Formula  Symmetry  Functional  Result
MnRh5S8  F-43m  r²SCAN  average Bader volume per Mn atom 13.7 Å³; average Bader volume per Rh atom 15.1 Å³; average Bader volume per S atom 19.5 Å³
monoclinic VEu$_2$O$_4$  C2/m  r²SCAN+U  bare Drude plasma energy 1.30 eV; smallest eigenvalue of the unscreened plasma frequency tensor 0.57 eV; lowest bulk plasmon energy 1.64 eV; width of the transparent region above the plasmon frequency 1.52 eV; solar absorptance α$_s$ (opaque) 79 %; visible light transmission (VLT) through a 10 nm film 94 %
rhombohedral SnGa$_8$Ag$_6$  R-3  r²SCAN  Sn 5s orbital occupancy per atom 1.7; occupied Sn 5s band center relative to the Fermi level -6.63 eV; Sn 5p orbital occupancy per atom 2.4; occupied Sn 5p band center relative to the Fermi level -3.15 eV
tetragonal InCoMn$_2$N  P4/mmm  r²SCAN  real part of the dielectric constant at a wavelength of 633 nm 2.3; imaginary part of the dielectric function at 633 nm 17
K4Ru2OCl10  I4/mmm  r²SCAN+rVV10  DOS effective mass m$_d$* of the conduction band 20 m_0; electron effective density of states (Nc) at 300 K 2.3e+21 cm^-3; energy distance from the lowest conduction band to the next 0.00 eV; effective hole mass 2.8 m_0; density of states effective mass of holes 5.4 m_0; effective valence band density of states (300 K) 3.1e+20 cm^-3
C14H11NO  P21  r²SCAN+rVV10  stiffness matrix element C$_{46}$ 1.8 GPa
rhombohedral TeSe$_2$  R-3m  r²SCAN+rVV10  Te 5s orbital occupancy per atom 2.0; mean energy of the filled tellurium 5s states measured from the valence band edge -11.52 eV; Te 5p orbital occupancy per atom 3.2; Se 4p orbital occupancy per atom 4.4; mean energy of the filled selenium 4p states measured from the valence band edge -2.59 eV
monoclinic C$_{18}$H$_{18}$O$_2$S$_2$  P2$_1$/c  HSE06  computed direct band gap 4.16 eV; computed band gap in the presence of spin-orbit coupling 3.97 eV
monoclinic InSbF$_4$  P2$_1$/c  r²SCAN+rVV10  Sb 5p orbital occupancy per atom 1.2; mean energy of the filled antimony 5p states measured from the valence band edge -5.12 eV; F 2p orbital occupancy per atom 5.6; mean energy of the filled fluorine 2p states measured from the valence band edge -4.80 eV
monoclinic Nb$_2$TaCa$_3$N$_6$  C2/m  r²SCAN  average Bader volume per Ca atom 11.1 Å³; average Bader volume per Ta atom 10.5 Å³; average Bader volume per Nb atom 11.0 Å³; average Bader volume per N atom 13.2 Å³
BaFe4Sb2O12  I4/m  r²SCAN+U  energy above the convex hull 11 meV atom⁻¹; mass per unit volume 5.55 g/cm^3; DFT+SOC formation energy -1.910 eV/atom
rhombohedral Pu$_3$MnLi$_4$Se$_8$  R-3m  r²SCAN  average Bader volume per Li atom 4.1 Å³; average Bader volume per Mn atom 13.1 Å³; average Bader volume per Pu atom 20.5 Å³; average Bader volume per Se atom 34.9 Å³